Calculated properties

a free-standing (111) film of 5 cation layers cut from monoclinic (P21/c) ZrO2 (1×2 cell, bare) was studied in r2SCAN+rVV10 (remark: not checked against measurements; the k-mesh can miss a band edge), where its ionisation potential averaged over the two faces equals 7.11 eV, its mean of the top- and bottom-surface EAs equals 2.88 eV and its theoretical bandgap (counting any surface states) equals 4.23 eV. an unsupported 4-cation-layer HfO2 (100) slab cleaved from the antipolar Pbca phase (pristine surface, indexed using lattice parameters 10.0, 5.2 and 5.0 Å) was studied in HSE06 on r2SCAN+rVV10 geometries (remark: this method missed its lab check; it may have no barrier to the lower form; only metastable; the k-mesh can miss a band edge), where its mean bulk-based ionization potential (IP) of the top and bottom surfaces equals 8.73 eV.